Simulation summary

* TiSn2TaS8, neutral S vacancy (next to 2 Sn and 1 Ti) in a sheet, 36-atom cell: rev-vdW-DF2 density of states within about 0.4 eV of the Fermi level 0.152 states/eV per atom
* monoclinic Ti₂NiPd₃Si₂Ge₂ (#5): r²SCAN volume 15.2 Å³ per atom
* tetragonal Ti₃Fe₂Al (#123), neutral Ti-on-Al antisite (Ti_{Al}), 24-atom cell, μi = μi(pure element): vdW-DF-C09 (remark: doubtful: it includes the strain energy of another functional's geometry) formation energy 0.50 eV
* MgCuP (P63mc), (11-20) surface, 11.8 Å film: r²SCAN (remark: doubtful: the cells may differ in a second way, such as a distortion that only some of them made, so their differences needn't come from the stated change) calculated smallest direct gap 1.022 eV